First-principles data

formula & case & functional & remark & energy of adsorption, negative when adsorption is favorable [eV] \\
\hline
(2,4-dimethylpentadienyl)(ethylcyclopentadienyl)ruthenium adsorbed on hydroxylated monoclinic HfO2(-111), with 2.3 terminal OH and 2.3 bridging OH per nm² & associative (non-dissociative) adsorption at 0.76 nm⁻² & rev-vdW-DF2//r2SCAN+rVV10 & not checked against measurements & -0.92 \\
CO2 on the (101) face of low-cristobalite SiO2 bearing 4.9 single silanol groups per nm² & associative (non-dissociative) adsorption at 0.61 nm⁻² & RPBE-D3//r2SCAN+rVV10 & the same calculation in r2SCAN+rVV10 missed its lab check & -0.21 \\